DFT results

DFT (r2SCAN) run on Zn at the Ir Σ11 (113) symmetric tilt GB with [11̄0] tilt axis (fcc), one impurity atom per 0.86 nm² (remark: only its sign was checked against measurements) finished: effect of solute on work of separation, per solute atom, Rice-Wang (positive = cohesion-enhancing, negative = embrittling), ground-state solute site on either fracture surface = -1.00 eV, work of separation with solute minus that without, per area (solute at the most stable site of either fracture surface) = -0.19 J m⁻²
RPBE run on As substituting for Si at the Σ3 (112)[1-10] symmetric tilt grain boundary in fluorite CoSi2, one solute atom per 1.04 nm² (remark: not checked against measurements; the fracture surfaces are metastable) finished: Rice-Wang change in cleavage work per impurity atom (negative when embrittling), impurity left in place on cleavage = -0.93 eV
DFT-PBEsol run on B sitting interstitially at the (113) twin boundary in TiSi₂ (C54 structure), areal solute density 1/0.72 nm⁻², indices referred to a cell with a < b < c (remark: not checked against measurements; the fracture surfaces are metastable) finished: effect of solute on work of separation, per solute atom, Rice-Wang (positive = cohesion-enhancing, negative = embrittling), ground-state solute site on either fracture surface = -0.45 eV
RPBE run on interfacial H in the Cu(111)/bcc-Ta(110) coincidence-lattice supercell, areal solute density 1/0.78 nm⁻², commensurate 14:10 surface cells, θ = 10.2°, ε(Ta) = 3.1%, -2.7% (remark: the same calculation in r2SCAN missed its lab check; an idealized interface, with no sites tried inside the Ta; the conductor would break within itself first) finished: solute-induced change in the work of separation per solute atom in the Rice-Wang model, solute on the Ta side after fracture (negative = embrittling) = -0.60 eV
DFT (r2SCAN) run on Co substitution for Al at the (112)[11̄0] symmetric tilt GB in CuAl₂ (θ phase), one impurity atom per 0.83 nm² (remark: not checked against measurements; a lower, rearranged form isn't counted; the fracture surfaces are metastable) finished: effect of solute on work of separation, per solute atom, Rice-Wang (positive = cohesion-enhancing, negative = embrittling), ground-state solute site on either fracture surface = -0.03 eV, work of separation with solute minus that without, per area (solute at the most stable site of either fracture surface) = -0.01 J m⁻², fracture-surface segregation energy, lowest over the sites of both surfaces, relative to substitutional solute in bulk CuAl₂ (negative = attractive) = -1.10 eV
DFT (r2SCAN) run on interstitial N at the metastable form of the coincidence interface of C54 TiSi2(001) with N-terminated TiN(111), 1 solute per 1.38 nm², 7:19 surface-cell coincidence, twist 4.2°, TiN strain -3.1% and -3.6%, axes set so that a < b < c (remark: this method missed its lab check; an idealized interface, with no sites tried inside the TiN; the clean interface may be only metastable; the fracture surfaces are metastable; the host has moments that may be an artifact; the conductor would break within itself first) finished: Rice-Wang embrittlement energy per solute atom, signed negative for embrittlers and positive for cohesion enhancers, solute ending up on the TiSi₂ fracture surface = -2.57 eV, ΔW_sep (solute on the TiSi₂ fracture surface) = -0.30 J m⁻²
RPBE run on interstitial B at the metastable form of the coincidence interface of Al-terminated θ-CuAl2(001) with Ta-terminated WC-type TaN(0001), areal solute density 1/1.08 nm⁻², commensurate 3:15 surface cells, θ = 15°, ε(TaN) = 0.1%, -3.7% (remark: the same calculation in r2SCAN missed its lab check; an idealized interface, with no sites tried inside the TaN; the clean interface may be only metastable; the fracture surfaces are metastable; the conductor would break within itself first) finished: Rice-Wang embrittlement energy per solute atom, signed negative for embrittlers and positive for cohesion enhancers, solute ending up on the CuAl₂ fracture surface = 0.59 eV
DFT-PBEsol run on interstitial H at the Si-terminated NiSi₂(111)–Ta-terminated WC-type TaN(0001) coincidence boundary, areal solute density 1/0.88 nm⁻², commensurate 7:12 surface cells, θ = 10.9°, ε(TaN) = -1%, -1% (remark: the same calculation in r2SCAN missed its lab check; an idealized interface, with no sites tried inside the TaN; the conductor would break within itself first) finished: Rice-Wang embrittlement energy per solute atom, signed negative for embrittlers and positive for cohesion enhancers, solute ending up on the TaN fracture surface = -1.09 eV
DFT-PBEsol run on O at the Σ5 (001) twist grain boundary in bcc Mo, one impurity atom per 0.99 nm² (remark: only its sign in r2SCAN was checked against measurements) finished: effect of solute on work of separation, per solute atom, Rice-Wang (positive = cohesion-enhancing, negative = embrittling), ground-state solute site on either fracture surface = -1.22 eV
RPBE run on chlorine substituted for rhodium at the coincidence interface of RhAl(110) and oxygen-terminated alpha-quartz SiO₂(0001), areal solute density 1/1.25 nm⁻², commensurate 10:6 surface cells, θ = 0°, ε(SiO₂) = 0.9%, -1.1% (remark: the same calculation in r2SCAN missed its lab check; an idealized interface, with no sites tried inside the SiO2; the partner has distorted; a lower, rearranged form isn't counted; the conductor would break within itself first; the fracture surfaces are metastable; the bare oxygen-rich face may have a lower form) finished: Rice-Wang embrittlement energy per solute atom, signed negative for embrittlers and positive for cohesion enhancers, solute ending up on the RhAl fracture surface = 0.29 eV
DFT (r2SCAN) run on Pd segregant at the N-terminated Cu(111)/WC-type TaN(0001) coincidence interface, areal solute density 1/0.66 nm⁻², commensurate 4:3 surface cells, θ = 30°, ε(TaN) = -0.6%, -0.6% (remark: this method missed its lab check; an idealized interface, with no sites tried inside the TaN; the fracture surfaces are metastable) finished: Rice-Wang embrittlement energy per solute atom, signed negative for embrittlers and positive for cohesion enhancers, solute ending up on the TaN fracture surface = 1.22 eV, ΔW_sep (solute on the TaN fracture surface) = 0.29 J m⁻²
DFT (r2SCAN) run on O at the coincidence interface of Cu(111) with Ti-terminated TiN(111), one solute atom per 0.66 nm², matched at 4:3 surface cells, rotated by 30°, TiN strained by -2.4% and -2.4% (remark: this method missed its lab check; an idealized interface, with no sites tried inside the TiN; the conductor would break within itself first) finished: Rice-Wang embrittlement energy per solute atom, signed negative for embrittlers and positive for cohesion enhancers, solute ending up on the TiN fracture surface = -2.53 eV, ΔW_sep (solute on the TiN fracture surface) = -0.61 J m⁻²
DFT-PBEsol run on sulfur substituted for silicon at the coincidence interface joining the silicon-terminated (111) faces of CoSi₂ and 3C-SiC, areal solute density 1/1.10 nm⁻², commensurate 9:13 surface cells, θ = 13.9°, ε(SiC) = 1.5%, 1.5% (remark: the same calculation in r2SCAN missed its lab check; an idealized interface, with no sites tried inside the SiC) finished: Rice-Wang embrittlement energy per solute atom, signed negative for embrittlers and positive for cohesion enhancers, solute ending up on the CoSi₂ fracture surface = -0.73 eV
DFT (r2SCAN) run on Cl substituting for Mo at the coincidence interface of tetragonal MoSi2(110) with β-Si3N4(0001), areal solute density 1/0.53 nm⁻², commensurate 3:1 surface cells, θ = 29.9°, ε(Si₃N₄) = 3.1%, 2.8% (remark: this method missed its lab check; an idealized interface, with no sites tried inside the Si3N4; the fracture surfaces are metastable; includes a transfer of charge that parted faces wouldn't have) finished: Rice-Wang embrittlement energy per solute atom, signed negative for embrittlers and positive for cohesion enhancers, solute ending up on the Si₃N₄ fracture surface = -0.98 eV, ΔW_sep (solute on the Si₃N₄ fracture surface) = -0.30 J m⁻²
DFT-PBEsol run on hafnium impurity at the CSL Σ3 (111)[11̄0] symmetric tilt boundary in face-centred cubic copper, one impurity atom per 0.66 nm² (remark: only its sign in r2SCAN was checked against measurements) finished: effect of solute on work of separation, per solute atom, Rice-Wang (positive = cohesion-enhancing, negative = embrittling), ground-state solute site on either fracture surface = -0.17 eV
RPBE run on As substituting for Si at the (110) twin boundary in MnP-type NiSi, one solute atom per 0.68 nm² (remark: not checked against measurements; the fracture surfaces are metastable) finished: Rice-Wang change in cleavage work per impurity atom (negative when embrittling), impurity left in place on cleavage = -0.57 eV
RPBE run on chlorine at the Σ7 (0001) twist grain boundary in hexagonal close-packed ruthenium, one impurity atom per 1.33 nm² (remark: only its sign in r2SCAN was checked against measurements) finished: effect of solute on work of separation, per solute atom, Rice-Wang (positive = cohesion-enhancing, negative = embrittling), ground-state solute site on either fracture surface = -4.89 eV
RPBE run on chlorine on the aluminum sublattice at the (113)[11̄0] symmetric tilt CSL boundary (Σ = 11) in the L1_2 phase of Al₃Sc, one impurity atom per 1.11 nm² (remark: not checked against measurements) finished: effect of solute on work of separation, per solute atom, Rice-Wang (positive = cohesion-enhancing, negative = embrittling), ground-state solute site on either fracture surface = -2.39 eV
RPBE run on Ti at the coincidence interface of Cu(111) with Ta-terminated trigonal Ta2N(0001), one solute atom per 0.72 nm², matched at 13:9 surface cells, rotated by 13.9°, Ta2N strained by -1.2% and -1.2% (remark: the same calculation in r2SCAN missed its lab check; an idealized interface, with no sites tried inside the Ta2N; the conductor would break within itself first) finished: solute-induced change in the work of separation per solute atom in the Rice-Wang model, solute on the Cu side after fracture (negative = embrittling) = 0.26 eV
RPBE run on sulfur substituted for aluminum at the coincidence interface of NiAl(110) and oxygen-terminated alpha-quartz SiO₂(0001), areal solute density 1/1.74 nm⁻², commensurate 15:8 surface cells, θ = 30°, ε(SiO₂) = 2.9%, 0.8% (remark: the same calculation in r2SCAN missed its lab check; an idealized interface, with no sites tried inside the SiO2; the partner has distorted; a lower, rearranged form isn't counted; the conductor would break within itself first; the fracture surfaces are metastable; the bare oxygen-rich face may have a lower form) finished: Rice-Wang embrittlement energy per solute atom, signed negative for embrittlers and positive for cohesion enhancers, solute ending up on the NiAl fracture surface = -2.11 eV
DFT-PBEsol run on S at the coincidence-site interface formed by Mo(110) and 3C-SiC(111) with Si termination, areal solute density 1/0.84 nm⁻², commensurate 6:5 surface cells, θ = 19.5°, ε(SiC) = 2.3%, 0.2% (remark: the same calculation in r2SCAN missed its lab check; an idealized interface, with no sites tried inside the SiC; includes a transfer of charge that parted faces wouldn't have) finished: Rice-Wang embrittlement energy per solute atom, signed negative for embrittlers and positive for cohesion enhancers, solute ending up on the SiC fracture surface = -2.06 eV
DFT (r2SCAN) run on substitutional P on the W sublattice at the (211) twin boundary in C11b WSi₂, one impurity atom per 0.85 nm² (remark: not checked against measurements) finished: effect of solute on work of separation, per solute atom, Rice-Wang (positive = cohesion-enhancing, negative = embrittling), ground-state solute site on either fracture surface = -2.63 eV, work of separation with solute minus that without, per area (solute at the most stable site of either fracture surface) = -0.49 J m⁻², fracture-surface segregation energy, lowest over the sites of both surfaces, relative to substitutional solute in bulk WSi₂ (negative = attractive) = -5.20 eV
DFT-PBEsol run on O at the coincidence interface of Ir(111) with Ti-terminated TiN(111), one solute atom per 1.02 nm², matched at 16:13 surface cells, rotated by 13.9°, TiN strained by 0.8% and 0.8% (remark: the same calculation in r2SCAN missed its lab check; an idealized interface, with no sites tried inside the TiN; the conductor would break within itself first) finished: solute-induced change in the work of separation per solute atom in the Rice-Wang model, solute on the Ir side after fracture (negative = embrittling) = -0.83 eV
DFT (r2SCAN) run on Cu at the coincidence interface of Ru(0001) with N-terminated TiN(111), one solute atom per 1.01 nm², matched at 16:13 surface cells, rotated by 13.9°, TiN strained by 0.3% and 0.3% (remark: this method missed its lab check; an idealized interface, with no sites tried inside the TiN) finished: Rice-Wang embrittlement energy per solute atom, signed negative for embrittlers and positive for cohesion enhancers, solute ending up on the TiN fracture surface = -0.21 eV, ΔW_sep (solute on the TiN fracture surface) = -0.03 J m⁻²